We ran r2SCAN ΔSCF on r2SCAN+rVV10 geometries on a surface O atom (bonded to O and 3 Hf; 2.5 Å below the adsorbate-free surface's top heavy atom; one of 2 alike) beside reacted XeF2 (split into Xe (with no bond to the surface) and 2 × F (on Hf)) on hydroxylated monoclinic HfO2(-111), with 2.3 terminal OH, 2.3 bridging OH and 2.3 H2O per nm² (coverage 0.76 per nm²) (remark: its lab check passed, but had no case like this; other products may be lower) and found that its O 1s XPS shift due to initial-state effects, measured from the substrate's own peak is 2.33 eV. We ran r2SCAN ΔSCF on r2SCAN+rVV10 geometries on an O atom (in C7H12NOZr; bonded to H and Zr; accepting 2 H bonds from O) of the adsorbed product of the step O-Zr(C5H5)(NMe2)2* + H2O → O-Zr(C5H5)(NMe2)(OH)* + HNMe2 (earlier: ZrCp(NMe2)3 binds at O-H and loses NMe2 as HNMe2) on hydroxylated h-La$_{2}$O$_{3}$(0001) with 10.0 OH nm⁻² (coverage 0.83 per nm²) (remark: not checked against measurements; one of several forms of this termination; the surface is metastable, as it has a lower form; the product may have lower forms) and found that its O 1s XPS shift due to initial-state effects, relative to O with 2 bonded H neighbors in H$_{2}$O vapor is -2.00 eV.